DFT results

DFT-HSE06 gives a B_Si-Mg_Si pair in beta-silicon nitride (charge -2, spin 1/2, about Cs symmetry, nucleus: Si with 4 N at 1.72 to 1.74 Å, 3.36 Å from the atom with the most spin, mean of 2 alike) a Voronoi spin population of the atom of 0.000 electrons.
r2SCAN+rVV10 gives 6-atom Fe nanocluster on bare Si-Co-Si-terminated CoSi₂(111) (unreacted with the surface) (remark: this method missed its lab check; the flat form isn't level) an energy change on going from the flat-lying to the heaped or upright form of 0.90 eV.